Computed values

When a c-boron nitride(110) slab (5.1 Å thick film) is calculated with PBE0@PBE, the electron affinity is 3.0 eV. In the lab, BN (cubic, F-43m) shows an electron affinity of -0.3 eV.
When a 2D sheet of PtSSe is calculated with LDA (remark: doubtful), the electron affinity is 5.1 eV.
When a 2D sheet of Sc<sub>6</sub>Se<sub>3</sub>Te<sub>2</sub>S<sub>4</sub> is calculated with PBE, the electron affinity is 4.9 eV.
We ran LDA on an orthorhombic MgCdZnO<sub>3</sub>(100) slab (Imm2, no. 44) (10.0 Å thick film) and found that its electron affinity is 5.0 eV.